{"compound": "Ag₆SiWO₈", "space_group": "R3", "method": "GGA-PBEsol", "remark": "doubtful: it includes the strain energy of another functional's geometry", "formation energy from the elements [eV per atom]": -1.0}
{"compound": "MoSi2-type PdZr₂", "space_group": "I4/mmm", "method": "r²SCAN+rVV10", "bulk modulus K [GPa]": 134}
{"compound": "Mg₃Sb₂", "space_group": "Pn3̄m", "method": "PBE+D4", "theoretical direct gap Eg,dir [eV]": 0.406}
{"compound": "Sn₂InCuLi₄", "space_group": "R3̄m", "method": "GGA-PBE", "near-Fermi-level density of states (DOS, window half-width ≈ 0.2 eV) [states/eV per atom]": 0.333}
{"compound": "Ni₂Fe₃", "space_group": "C2/m", "system": "-0.75% uniaxial strain parallel to [001]", "method": "GGA-PBEsol", "near-Fermi-level density of states (DOS, window half-width ≈ 0.2 eV) [states/eV per atom]": 1.105, "spin polarization near EF [%]": -43.65, "maximum local spin moment [Bohr magnetons]": 2.495, "energy relative to the unstrained structure [meV atom⁻¹]": 0.825, "uniaxial stress (tension positive) [GPa]": -2.633, "experiment": "unstrained Fe0.6Ni0.4 (alloy, Fm-3m): ordered moment = 2.44 μB (polycrystal, for Fe, 298 K, disordered, neutron scattering)"}
{"compound": "SnZrO₄", "space_group": "Pc", "method": "GGA-PBE", "formation energy from the elements [eV per atom]": -2.5}
{"compound": "ordered Hf₀.₇₅Zr₀.₂₅O₂", "space_group": "Pmm2", "method": "GGA-PBEsol", "lattice constant a [angstrom]": 3.561, "unit-cell parameter b [angstrom]": 7.121, "c-axis lattice parameter [angstrom]": 5.142, "calculated density [g/cm^3]": 9.611, "mean nearest-neighbour (NN) spacing [angstrom]": 2.061, "shortest center-to-vertex distance in the Zr coordination polyhedron [angstrom]": 2.072}
{"compound": "Ga₂BiLaO₆", "space_group": "P4/mmm", "system": "pressurized to 6 GPa", "method": "GGA-PBE", "lattice constant a [angstrom]": 3.870, "c-axis lattice parameter [angstrom]": 7.728, "calculated density [g/cm^3]": 8.370, "mean nearest-neighbour (NN) spacing [angstrom]": 2.092, "shortest center-to-vertex distance in the Ga coordination polyhedron [angstrom]": 1.923, "maximum distance from Ga to its first-shell neighbors [angstrom]": 1.941}